First-principles data

Calculations on an O atom (neighbours Ga at 1.94 Å (which has 4 O), Zn at 2.00 Å (4 O), In at 2.17 Å (5 O), In at 2.25 Å (5 O); 1.8 Å from the defect) at an O vacancy (charge +2; the missing O was bonded to 2 In and 1 Ga; nearest metals Ga at 1.7 Å, In at 2.5 Å, In at 2.7 Å, Zn at 3.1 Å and In at 3.4 Å) in amorphous InGaZnO4 of low density (4.75 g/cm³) (1 eV broadening, energy scale calibrated to ZnO's measured peak) with r²SCAN with half a core hole (remark: not checked against measurements; a learned potential made the glass) yield a peak cross-section of the O K-edge absorption (1st of 3 peaks) of 1.07 Mb, a peak cross-section of the O K-edge absorption (2nd of 3 peaks) of 1.07 Mb and a peak cross-section of the O K-edge absorption (3rd of 3 peaks) of 0.50 Mb.